Simulation summary

Compound & Space group & System & Method & Result \\
\hline
orthorhombic LaNi2Ga5 & Immm & - & GGA-PBEsol & polycrystalline transverse sound velocity 2.677 km s⁻¹; Debye characteristic temperature from elastic data 348.5 K \\
orthorhombic ZrPt6Zn5 & Cmmm & - & GGA-PBEsol & formation energy per atom -0.66 eV atom⁻¹ \\
trigonal Nb2Mo2S7Se & P3m1 & Cl_{S} (site 1 of 7), 1 in 21 & rev-vdW-DF2 & DOS within ~0.4 eV of E_F 0.351 states/eV per atom \\
B2 NiAl & Pm-3m & Ag_{Ni}, 1 in 16 & r²SCAN & energy of substitution 1.80 eV \\